Computed values

Formula & Symmetry & Functional & Remark & Static dielectric constant \\
\hline
NaLiNb$_2$Te$_4$ & P$\bar{3}$m1 & PBEsol & doubtful & 17.9 \\
K$_5$AuAs$_2$ & R$\bar{3}$m & PBEsol & doubtful & 14.9 \\